Calculated properties

HSE06-D3(BJ)//r2SCAN+rVV10 predicts that the etch step (*O)3SiF + HF(g) + H2O(g) → (*O)2SiF2 + *OH + H2O(g) (HF breaking the Si-O back bond, with H2O as the proton's relay; biaxially strained by +4%) on α-cristobalite SiO2(101) with a single-silanol density of 4.9 × 10^14 cm⁻² (in-plane supercell area: 1.76 nm2) (remark: not checked against measurements) has a coadsorption energy of the two molecules before reaction (negative = bound) of -1.33 eV, a ΔE_rxn (separated reactants → separated products) of -0.20 eV, a most favorable ΔE_r among the sites examined, with reactants and products both at infinite separation of -0.37 eV, a reaction energy with products still adsorbed, relative to the separated reactants of -0.83 eV and a desorption energy of the gaseous reaction product of 0.63 eV.